Compound; Symmetry; Case; Functional; Remark; Result
ScSb3Se6; P1, triclinic; v_Se^{0} (site 2 of 6), 30-atom cell; HSE06+D3(BJ); -; computed E_LUMO − E_HOMO 0.129 eV
Ga2In2PAs3; Pm, monoclinic; As_In^{0} (site 2 of 4), 32-atom cell; HSE06; -; computed E_LUMO − E_HOMO 0.000 eV
TaTe2; -; V substituting for Ta in a sheet, 1 in 12; HSE06; -; "computed E_LUMO − E_HOMO 0.179 eV; total spin magnetic moment of the cell 11.95 Bohr magnetons; highest spin magnetic moment among all atomic sites 2.207 Bohr magnetons"
Ge7Si; P21/m, monoclinic; -; PBEsol; -; computed E_LUMO − E_HOMO 0.000 eV
CdHgTe2 (cadmium mercury telluride); P3m1, trigonal; Tl_Hg, 1 in 9; r2SCAN; -; computed E_LUMO − E_HOMO 0.000 eV
rocksaline MoMgN2; -; substitutional vanadium on the Mo site, 1 in 8; MS2; -; computed E_LUMO − E_HOMO 0.000 eV
Cs3CoH6; Fm-3m; neutral Cs vacancy (6-fold site), 30-atom cell; HSE06; -; "computed E_LUMO − E_HOMO 1.927 eV; total spin magnetic moment of the cell 1 Bohr magnetons; highest spin magnetic moment among all atomic sites 1.165 Bohr magnetons"
In3BN4; P63mc, hexagonal; C_N (site 1 of 2), 1 in 16; PBEsol; -; computed E_LUMO − E_HOMO 0.000 eV
InSb5Te9; P3m1, trigonal; -; optB86b-vdW; -; computed E_LUMO − E_HOMO 0.000 eV
AuCuIn2Te4 (gold copper indium telluride); I-42m, tetragonal; -; r²SCAN+D4; -; computed E_LUMO − E_HOMO 0.028 eV
SnGe3STe3; Pm, monoclinic; Se_Te (next to 6 Ge), 1 in 12; r2SCAN; -; computed E_LUMO − E_HOMO 0.168 eV
Ag2CdSnSTe3; Cm; Zn substituting for Cd, 1 in 4; HSE06; -; computed E_LUMO − E_HOMO 0.593 eV
pyrite-type PdN2; Pa-3; As substituting for Pd, 6.25% As; HSE06; doubtful: a missing or small moment may come from starting with too little spin, or none; computed E_LUMO − E_HOMO 0.000 eV
K3NaMo2O8; P-3m1; neutral O vacancy (2-fold site), 42-atom cell; r²SCAN+rVV10; -; computed E_LUMO − E_HOMO 2.046 eV
Cd2HgTe3 (cadmium mercury telluride); P-4m2, tetragonal; v_Cd^{0} (site 2 of 3), 24-atom cell; BLYP; -; computed E_LUMO − E_HOMO 0.000 eV
SnAl2O4 (tin aluminum oxide); Ama2, orthorhombic; v_Sn^{0}, 42-atom cell; DD-PBE0; -; computed E_LUMO − E_HOMO 2.994 eV
CdHg2Se2Te; Cm; Sb substituting for Te, 1 in 6; OFR2; -; computed E_LUMO − E_HOMO 0.000 eV
Sb4Te3; C2/m; Sn substituting for Sb (site 4 of 4), 1 in 24; r2SCAN; -; computed E_LUMO − E_HOMO 0.000 eV
LaScNiS3; P21/m; P substituting for S (4-fold site), 1 in 12; r²SCAN+rVV10; doubtful: the moment doesn't fit the electron count, so bands are partly filled on this k-mesh; computed E_LUMO − E_HOMO 0.000 eV
Ga4TeSe3; Pmn21, orthorhombic; Ge_Ga (site 3 of 4), 1 in 16; HSE06+D3(BJ); -; computed E_LUMO − E_HOMO 0.000 eV
chalcostibite CuSbS2; Pnma; Ti substituting for Cu, 1 in 8; r²SCAN+rVV10; doubtful: the moment doesn't fit the electron count, so bands are partly filled on this k-mesh; computed E_LUMO − E_HOMO 0.000 eV
Ga2InTeSe2; P3m1, trigonal; Bi_Te (site 2 of 2), 1 in 8; PBEsol+D3(BJ); doubtful: the moment doesn't fit the electron count, so bands are partly filled on this k-mesh; computed E_LUMO − E_HOMO 0.000 eV
rhombohedral boron nitride; -; Si_N, 1 in 32; DD-RSH-CAM; -; "computed E_LUMO − E_HOMO 2.789 eV; total spin magnetic moment of the cell 1 Bohr magnetons; highest spin magnetic moment among all atomic sites 0.195 Bohr magnetons"
Ta7NbC4 (tantalum niobium carbide); P3m1, trigonal; -; LDA; -; computed E_LUMO − E_HOMO 0.000 eV
ScIn4N5 (scandium indium nitride); Cm, monoclinic; v_In^{0} (site 4 of 4), 30-atom cell; vdW-DF2; -; computed E_LUMO − E_HOMO 0.124 eV
HfCl2Br2; P2/c; V substituting for Hf, 1 in 6; DSH; -; "computed E_LUMO − E_HOMO 3.602 eV; total spin magnetic moment of the cell 1 Bohr magnetons; highest spin magnetic moment among all atomic sites 1.132 Bohr magnetons"
KNaPdS2 (potassium sodium palladium sulfide); Cmc21, orthorhombic; v_Pd^{0}, 50-atom cell; HSE06; -; "computed E_LUMO − E_HOMO 0.219 eV; highest spin magnetic moment among all atomic sites 0.269 Bohr magnetons"
W3Se2Te4; P3m1, trigonal; As_Se (site 2 of 2), 1 in 8; rVV10; -; computed E_LUMO − E_HOMO 0.000 eV
Cu2SnS2Se; Cm; neutral Sn-on-Se antisite, 36-atom cell; PBEsol; -; computed E_LUMO − E_HOMO 0.000 eV
In2GaAl3Sb6; P-4m2; neutral Sb vacancy (site 1 of 3), 24-atom cell; r²SCAN+D3(BJ)-ATM; -; computed E_LUMO − E_HOMO 0.000 eV
TiSnSe4; P-3m1; Ga substituting for Sn, 1 in 8; optB88-vdW; -; computed E_LUMO − E_HOMO 0.000 eV
Sn3O4 (tritin tetraoxide); P21/c, monoclinic; Ta_Sn (3-fold site), 1 in 12; HSE06; -; "computed E_LUMO − E_HOMO 1.272 eV; total spin magnetic moment of the cell 1 Bohr magnetons"